In the lab, Na3UO4 (cubic) shows a formation enthalpy of -2023.8 kJ/mol (298 K). tetragonal Na₃UO₄ (I4/mmm) was studied in DFT-r2SCAN, where its energy of formation equals -2.6 eV per atom. Within TM, Y2HfIn2 (Immm) (remark: doubtful: it includes the strain energy of another functional's geometry) is found to have an energy of formation of -0.3 eV per atom. tetragonal VAu₅ (P4/mmm) was studied in DFT-HSE06 (remark: not the ground state; doubtful), where its energy of formation equals 0.0 eV per atom. Pd2AgSn (Fm-3m) was studied in RPA@r2SCAN, where its energy of formation equals -0.5 eV per atom. Experiment gives MgO (phase not stated) a formation enthalpy of -601.7 kJ/mol (298 K, macrocrystalline). Within DFT-r2SCAN, rhombohedral magnesium oxide (R3m) is found to have an energy of formation of -2.8 eV per atom. tetragonal V₇Cr (P4̄m2) was studied in DFT-PBEsol, where its energy of formation equals 0.1 eV per atom. triclinic ordered ZnSn₀.₅Si₀.₅Sb₀.₅P₁.₅ (P1) was studied in rev-vdW-DF2 (remark: doubtful: it includes the strain energy of another functional's geometry), where its energy of formation equals -0.1 eV per atom. Within SCAN+rVV10, monoclinic BaCdB₂O₅ (C2) is found to have an energy of formation of -2.6 eV per atom.